{"formula": "thermal ALD of PtSi on Si-terminated PtSi(011) (b < a < c setting) using PtF₆ followed by Si₃H₈", "case": "doses: 10 Pa for 2 s then 100 Pa for 10 s, with 5 s purges", "xc": "a mean-field microkinetic model on RPBE//rev-vdW-DF2 (worse than guessing on published processes)", "remark": "this model missed its lab check; some by-products' volatility is assumed; saturation is unsure, as dense layers rebuild the surface; no growth of PtSi; that may be false, as this functional puts deposition too far uphill; not yet steady", "net Pt growth per cycle (300 °C) [atoms/nm²]": -0.017, "net Si growth per cycle (300 °C) [atoms/nm²]": -0.017}